Task: estimate the ωB97M-V//ωB97X-D3(BJ) result for gaseous Fe(CO)3(NCMe) (name: (acetonitrile)tricarbonyliron) (remark: not checked against measurements; the ion may have a lower form).
Answer: adiabatic electron affinity (the anion is rearranged) 1.45 eV